## Al3Zn [Pm-3m], Ni substituting for Al (NiAl), 1 in every 24 substituted
PET-OMat-S (machine-learned potential) results
energy of substitution: -0.76 eV

## Bi3SbSe3Te3 [P1], Ti substituting for Bi (site 1 of 3), 1 in 9
DFT-LDA results
remark: doubtful: it includes the strain energy of another functional's geometry
energy of substitution: -0.94 eV

## ordered InP0.25As0.75 [Pmm2]
DFT (PBE) results
remark: doubtful
Debye characteristic temperature from elastic data: 227.5 K

## 6R-TaS2 [R3m], neutral S vacancy (site 2 of 4), 24-atom cell
r2SCAN+rVV10 results
N(E) within ~0.4 eV of E_F: 0.395 states/eV per atom